Task: estimate the HISS result for N on B's site in h-BN (P63/mmc) (net spin 0 μB at charge 0 and 1 μB at charge -1) (remark: a lower electronic state was found; the same atoms are lower as another defect; one vibration describes it poorly; from an extrapolated curve; such values missed their lab check).
Answer: mean number of phonons emitted (Huang–Rhys factor) on relaxing in charge state -1 from the charge 0 geometry 76

Task: estimate the HSE06 result for a vacancy of Ti in anatase TiO2 (I41/amd) (net spin 0 μB at charge -2 and 1 μB at charge -3, in a metastable form at charge -2) (remark: one charge is never the lowest (negative U); a lower electronic state was found; one vibration describes it poorly; from an extrapolated curve; such values missed their lab check).
Answer: mean number of phonons emitted (Huang–Rhys factor) on relaxing in charge state -3 from the charge -2 geometry 100

Q: What does HSE06 give for a Se dopant on an O site (SeO) in β-Ga2O3 (#12) (on the O site with 3 Ga neighbours at a mean 1.91 Å, net spin 0 μB at charge +2 and 1 μB at charge +1) (remark: a lower electronic state was found; one charge is never the lowest (negative U); one vibration describes it poorly; from an extrapolated curve; such values missed their lab check)?
A: The mean number of phonons emitted (Huang–Rhys factor) on relaxing in charge state +1 from the charge +2 geometry is 62.

Q: What does r²SCAN give for a complex of a B dopant on a Ga site and a Li dopant on a Ga site (BGa–LiGa) in wurtzite GaN (net spin 0 μB at charge 0 and 1 μB at charge -1) (remark: the same atoms are lower as another defect; the spin is unsure; one charge would lose its carrier to a band; one vibration describes it poorly; from an extrapolated curve; such values missed their lab check)?
A: The mean number of phonons emitted (Huang–Rhys factor) on relaxing in charge state 0 from the charge -1 geometry is 5.8 and the mean number of phonons emitted (Huang–Rhys factor) on relaxing in charge state -1 from the charge 0 geometry is 59.

Task: estimate the DD-r²SCAN result for a complex of a B dopant on a Si site and Cu at an interstitial site (B_Si–Cu_i) in alpha-quartz SiO2 (#154) (net spin 1 μB at charge +1 and 0 μB at charge 0) (remark: one vibration describes it poorly; such values missed their lab check).
Answer: mean number of phonons emitted (Huang–Rhys factor) on relaxing in charge state +1 from the charge 0 geometry 64, effective vibrational quantum ħΩ at charge +1 along the generalized coordinate Q between charge states +1 and 0 16 meV, mean number of phonons emitted (Huang–Rhys factor) on relaxing in charge state 0 from the charge +1 geometry 71, effective vibrational quantum ħΩ at charge 0 along the generalized coordinate Q between charge states +1 and 0 15 meV, PL FWHM (0 K, electron capture, initial charge +1) 0.55 eV and free-to-bound emission linewidth at 0 K (hole capture in charge state 0) 0.54 eV

Q: What does HSE06 give for a Sb dopant on a La site (SbLa) in A-type La2O3 (net spin 0 μB at charge +2 and 1 μB at charge +1, in a metastable form at charge +1) (remark: one charge is never the lowest (negative U); one vibration describes it poorly; such values missed their lab check)?
A: The mean number of phonons emitted (Huang–Rhys factor) on relaxing in charge state +2 from the charge +1 geometry is 63, the effective vibrational quantum ħΩ at charge +2 along the generalized coordinate Q between charge states +2 and +1 is 38 meV, the mean number of phonons emitted (Huang–Rhys factor) on relaxing in charge state +1 from the charge +2 geometry is 66 and the effective vibrational quantum ħΩ at charge +1 along the generalized coordinate Q between charge states +2 and +1 is 20 meV.

Task: estimate the HISS result for a complex of an O dopant on an As site and H at an interstitial site (O_As–H_i) in ZB GaAs (net spin 0 μB at charge +2 and 1 μB at charge +1) (remark: one charge is never the lowest (negative U); one vibration describes it poorly; such values missed their lab check).
Answer: mean number of phonons emitted (Huang–Rhys factor) on relaxing in charge state +2 from the charge +1 geometry 22, effective vibrational quantum ħΩ at charge +2 along the generalized coordinate Q between charge states +2 and +1 27 meV, mean number of phonons emitted (Huang–Rhys factor) on relaxing in charge state +1 from the charge +2 geometry 20, effective vibrational quantum ħΩ at charge +1 along the generalized coordinate Q between charge states +2 and +1 28 meV and PL FWHM (0 K, electron capture, initial charge +2) 0.10 eV

Task: estimate the r²SCAN result for interstitial O in HfO2 (Pca21) (net spin 0 μB at charge +2 and 1 μB at charge +1, in a metastable form at charge +2) (remark: one charge is never the lowest (negative U); one vibration describes it poorly; one charge would lose its carrier to a band; from an extrapolated curve; such values missed their lab check).
Answer: mean number of phonons emitted (Huang–Rhys factor) on relaxing in charge state +2 from the charge +1 geometry 22